DFT results

Cl trapped at a vacancy of Mo in MoN in Pnma (Cl next to 5 Mo and 6 N, host N displaced off the lattice sites, including the vacancy's formation, Cl taken from Cl2 gas, removed Mo referred to the pure element) was studied in PBEsol on rescaled r2SCAN geometries (remark: not checked against measurements; the defect's cell may have distorted, which slightly raises its energy), where its dissolution energy neglecting zero-point vibrations equals 5.18 eV and its solution energy including r2SCAN zero-point energy equals 5.22 eV.

A lanthanum substitutional on niobium in NbN in P$\bar{6}$m2 (Δμ$_i$ ≤ 0 and vacancy E$_f$ ≥ 0 as the only bounds on the rich limits, no limits from other compounds) was studied in RPBE on r2SCAN geometries (remark: not checked against measurements), where its La impurity formation energy in the Nb-rich limit, referenced to bulk La equals 3.72 eV and its La impurity formation energy in the N-rich limit, referenced to bulk La equals 1.81 eV.

Within r2SCAN, the bound vacancy–boron pair in V in Im$\bar{3}$m (B coordinated by 14 V, vacancy formation energy included, relative to α-rhombohedral boron) (remark: not checked against measurements; run without spin, though r2SCAN would give the crystal moments) is found to have a dissolution energy neglecting zero-point vibrations of 0.32 eV.

A rhodium substitutional on gold in AuAl$_2$ in Fm$\bar{3}$m (Δμ$_i$ ≤ 0 and vacancy E$_f$ ≥ 0 as the only bounds on the rich limits, no limits from other compounds) was studied in r2SCAN (remark: not checked against measurements), where its Rh impurity formation energy in the Au-rich limit, referenced to bulk Rh equals -0.85 eV and its Rh impurity formation energy in the Al-rich limit, referenced to bulk Rh equals -2.30 eV.

Sc on Ta's site in Ta2AlC in P63/mmc was studied in RPBE on r2SCAN geometries (remark: not checked against measurements), where its dissolution energy of Sc with elemental bulk Sc and Ta as reference states equals -0.40 eV.

an extra Rh atom in amorphous silicon oxycarbide with 9% C and no H (charge -1, Fermi level at mid-gap, mean over cells' lowest sites) was studied in HSE06 on r2SCAN geometries (remark: not checked against measurements; the glass is a bond-switching model), where its incorporation energy relative to an isolated Rh atom equals -1.47 eV.

Within r2SCAN+rVV10, one He atom in amorphous Hf2Si2O5N2 (at one cell's lowest site, centred 2.97 Å from the nearest atom of the undisturbed glass, closest contact He to O 2.98 Å) (remark: not checked against measurements; a learned potential made the glass) is found to have an incorporation energy relative to the isolated gas species (negative if bound) of -0.05 eV and a solution-energy zero-point correction ΔE$_{ZPE}$ of 0.02 eV.

The V_Ti–C complex in TiSi$_2$ in Cmcm (C coordinated by 3 Si and 2 Ti, vacancy formation energy included, C referenced to diamond and removed Ti to elemental Ti) was studied in r2SCAN+rVV10 on rescaled r2SCAN geometries (remark: not checked against measurements), where its dissolution energy neglecting zero-point vibrations equals 4.84 eV.

Within RPBE on r2SCAN geometries, a germanium interstitial in MoC in P$\bar{6}$m2 (remark: not checked against measurements; it pushes an atom of C off its site) is found to have an E$_{sol}$(Ge) vs. bulk Ge of 7.00 eV.

Oxygen trapped by the vanadium vacancy in VSi$_2$ in P6$_2$22 (vacancy creation plus O insertion beside 3 Si, H$_2$O dissociating to supply O and give off H$_2$, removed V at the pure element's chemical potential) was studied in PBEsol on rescaled r2SCAN geometries (remark: not checked against measurements), where its dissolution energy neglecting zero-point vibrations equals 4.16 eV and its solution energy including r2SCAN zero-point energy equals 3.94 eV.

Within PBEsol on r2SCAN geometries, a ruthenium substitutional on silicon in TiSi in Pnma (Δμ$_i$ ≤ 0 and vacancy E$_f$ ≥ 0 as the only bounds on the rich limits, no limits from other compounds) (remark: not checked against measurements) is found to have a Ru impurity formation energy in the Ti-rich limit, referenced to bulk Ru of 0.12 eV and a Ru impurity formation energy in the Si-rich limit, referenced to bulk Ru of 1.82 eV.

Within optB86b-vdW on r2SCAN geometries, an osmium substitutional on aluminum in PtAl$_2$ in Fm$\bar{3}$m (remark: not checked against measurements) is found to have a dissolution energy of Os with elemental bulk Os and Al as reference states of 2.75 eV.

One N2 molecule in a-SiOₓ (x = 1.75, Si$_{40}$O$_{70}$ model) (energetically preferred site in one glass model, centered 3.17 Å from the nearest atom of the unperturbed network, closest approach N–O at 3.17 Å) was studied in rev-vdW-DF2 on r2SCAN+rVV10 geometries (remark: not checked against measurements; the glass is a bond-switching model), where its incorporation energy relative to the isolated gas species (negative if bound) equals -0.28 eV.

an added Au atom in a-Ta$_{36}$Si$_{14}$N$_{50}$ (optimized from starting points in the largest free-volume pockets, avg. over sites) was studied in RPBE on r2SCAN geometries (remark: not checked against measurements; a learned potential made the glass; the glass settled further at some sites; an estimate, as the glass settled further at some sites), where its solution energy with bulk gold as the reference state equals 1.61 eV.

A zinc substitutional on tantalum in TaN in P$\bar{6}$m2 was studied in RPBE on r2SCAN geometries (remark: not checked against measurements), where its dissolution energy of Zn with elemental bulk Zn and Ta as reference states equals 3.83 eV.

Within RPBE on r2SCAN geometries, an osmium substitutional on titanium in TiN in Fm$\bar{3}$m (Δμ$_i$ ≤ 0 and vacancy E$_f$ ≥ 0 as the only bounds on the rich limits, no limits from other compounds) (remark: not checked against measurements) is found to have an Os impurity formation energy in the Ti-rich limit, referenced to bulk Os of 4.67 eV and an Os impurity formation energy in the N-rich limit, referenced to bulk Os of 2.90 eV.